At the r2SCAN+rVV10//rev-vdW-DF2 level, the SiH3SiH2SiH2–H bond-breaking step Si3H8* → SiH3SiH2SiH2* + H* on Si-terminated CoSi2(111) with 3.4 acac nm⁻² preadsorbed (1.49 nm² cell, acac: acetylacetonate) (remark: the same calculation in rev-vdW-DF2 missed its lab check on clean surfaces' barriers; the layer has a lower arrangement that the search missed) shows an activation barrier from the adsorbed reactant of 1.21 eV and an energy of the transition state relative to the gas-phase reactant of 0.87 eV.

According to rev-vdW-DF2, the step in which adsorbed cyclo[CH2CH2CH2CHCH] gives up H to the Al/Cu-terminated η2-CuAl(001) surface (axes b < c < a), leaving cyclo[CH2CH2CHCHCH]* (remark: this method missed its lab check) has an activation barrier from the adsorbed reactant of 1.05 eV and an energy of the transition state relative to the gas-phase reactant of -0.25 eV.

According to rev-vdW-DF2, the surface reaction (CH3)2NNH2(ads) → N(CH3)2(ads) + NH2(ads) on CO-covered Rh(111) (9.9 CO per nm²) (slab cell with a surface area of 1.01 nm²) (remark: this method missed its lab check on clean surfaces' barriers; the surface itself rearranges; the layer rearranges into a higher form than its reference, and a lower one may exist; the saddle is mainly another motion than the bond's breaking) has an activation barrier from the adsorbed reactant of 1.70 eV and an energy of the transition state less that on the clean surface, both relative to the gas of 1.27 eV.

At the RPBE//rev-vdW-DF2 level, the reaction MoCp(NO)* → Mo(NO)* + (Cp)* on Mo(111) shows an activation barrier from the adsorbed reactant of 0.70 eV.